LaYTeO6 (P212121) (species: H2O) was studied in r²SCAN, where its exothermicity of the H2O uptake reaction equals 0.64 eV per molecule and its H2O uptake by weight in the first reaction step equals 0.00 %.

Within r²SCAN, PdZrSc (P4/nmm, tetragonal) is found to have a calculated band gap Eg of 0.00 eV.